| compound | space group | theory | tuned short-range exact-exchange mixing parameter [%] | ⟨r²⟩ − ⟨r⟩² of the Wannier function used for tuning [Å²] |
|---|---|---|---|---|
| Cu4P3Se4 | #2 | an optimally tuned hybrid (PBE-based) | 25.6 | 0.65 |